DFT results

Pd2TiO6 in P2_1/m, temperature: 300; Boltzmann equation in r2SCAN; κ_l,avg (300 K, phonon BTE, r2SCAN) 22.64 W/m-K; lattice thermal conductivity along the least conductive direction at 300 K (r2SCAN) 6.82 W/m-K; lattice thermal conductivity anisotropy κ_max/κ_min at 300 K (r2SCAN) 6.6; mean relative phonon linewidth at 300 K (r2SCAN) 1.5 %; fraction of the phonon thermal conductivity carried by interband tunneling at 300 K (r2SCAN BTE) 2.04 %
HoTaF8 in Cccm; HSE06, on the structure from r2SCAN, of the electrons alone, at long wavelengths; HSE06 refractive index 1.414; birefringence Δn calculated with HSE06 0.040
Be2BN in R-3m, (11-23) surface; r2SCAN; surface energy σ 1.37 J/m²
La2FeRhO6 in P2_1/c, (011) surface; r2SCAN; surface energy σ 1.61 J/m²